{"compound": "BaMg₂O₈P₂", "space_group": "R-3", "method": "r2SCAN meta-GGA", "hole effective mass in the ab plane [m_e]": 3.2, "m*h,∥c [m_e]": 5.4}
{"compound": "cesium platinum sulfide CsPt₂S₃", "space_group": "R-3m", "method": "r2SCAN+rVV10", "hole effective mass in the ab plane [m_e]": 1.6, "m*h,∥c [m_e]": 3.0}
{"compound": "barium lead telluride Ba₃PbTe₄", "space_group": "Pmmm", "method": "r2SCAN+rVV10", "hole effective mass along the b axis [m_e]": 0.72, "m*h,∥c [m_e]": 0.95, "mh* (∥ a) [m_e]": 0.99}
{"compound": "sodium nickel fluoride Na₄NiF₆", "space_group": "R-3c", "method": "r2SCAN+U", "hole effective mass in the ab plane [m_e]": 7.7, "m*h,∥c [m_e]": 4.8}